DFT results

Calculations on tetragonal LiYS2 (space group I41/amd, no. 141) with DSH yield a calculated smallest direct gap of 3.524 eV.